formula	space group	theory	remark	top optical phonon [cm-1]
SrTiH₄	R3̄m, No. 166	vdW-DF3-opt2	without LO-TO splitting	1515
Mg2Al2FeS6	C2/m	PET-OMat-S (machine-learned potential)	without LO-TO splitting	372
TiNiCu₂	P4/nmm, No. 129	EAM (force field)	doubtful: it relaxed to a cell whose proportions differ from the given one's by over 8%; without LO-TO splitting	262
NbMn₂Fe	P4/mmm, No. 123	DFT-r2SCAN	doubtful: it relaxed to a cell whose proportions differ from the given one's by over 8%; without LO-TO splitting	261
Ti₃Ru₄Zn	R3̄m, No. 166	PET-OMat-S (machine-learned potential)	without LO-TO splitting	263
Ta6Te	C2/c	DFT-PBEsol	without LO-TO splitting	266
MoIr3Al2	P4/mmm	DFT-PBEsol	without LO-TO splitting	415
CrRuGa	P3m1, No. 156	DFT-PBEsol	doubtful; without LO-TO splitting	272
AgCu3Zn4	P4/mmm	DFT-PBEsol	without LO-TO splitting	219
HfCoC₂	P4/nmm, No. 129	MACE-MPA-0 (machine-learned potential)	without LO-TO splitting	1101
Sc₂Sn₂O₇	C2/m, No. 12	rigid-ion Morse (force field)	without LO-TO splitting	983
CuAuBiSn₂	P3m1, No. 156	HISS	without LO-TO splitting	177